According to r²SCAN, Sr on Hf's site next to interstitial Li in monoclinic HfO2 (P21/c) (net spin 0 μB at charge +1 and 1 μB at charge 0) (remark: one charge is never the lowest (negative U); the carrier changes its orbital on the way; one vibration describes it poorly; from an extrapolated curve; such barriers missed their lab check, and real ones can be far lower) has a classical electron trapping barrier from configuration-coordinate potential energy curves, defect charge +1 before capture of 0.00 eV and a Marcus electron-capture barrier, q = +1 of 0.02 eV.